PBEsol run on Ti2Zn2Sn (Cmmm) (remark: without LO-TO splitting) finished: maximum zone-center phonon frequency (no LO-TO splitting) = 285 1/cm
vdW-DF-cx run on BaAu2Si2 (I4/mmm) (remark: without LO-TO splitting) finished: maximum zone-center phonon frequency (no LO-TO splitting) = 319 1/cm
HSE06 run on BaN2 (C2/c) (remark: without LO-TO splitting) finished: maximum zone-center phonon frequency (no LO-TO splitting) = 1686 1/cm
SOGGA11 run on ZrRh2Li (P4/mmm), +3.6% shear strain between [110] and [001] (remark: without LO-TO splitting) finished: maximum zone-center phonon frequency (no LO-TO splitting) = 530 1/cm
r2SCAN run on Cs3PS3 (R3m), +1.5% uniaxial strain along [1-100], other dimensions held (remark: without LO-TO splitting) finished: maximum zone-center phonon frequency (no LO-TO splitting) = 445 1/cm
WC run on Cu3Au-type Ni3Sn (remark: without LO-TO splitting) finished: maximum zone-center phonon frequency (no LO-TO splitting) = 290 1/cm
PET-OMat-S (machine-learned potential) run on VNi (P4/mmm) (remark: without LO-TO splitting) finished: maximum zone-center phonon frequency (no LO-TO splitting) = 276 1/cm
PBEsol run on rhombohedral GeTe, at 1 GPa (remark: without LO-TO splitting) finished: maximum zone-center phonon frequency (no LO-TO splitting) = 115 1/cm [measured: GeTe (rhombohedral, R3m) at ambient pressure: highest zone-centre phonon 140 cm⁻¹ (A1 mode, Raman)]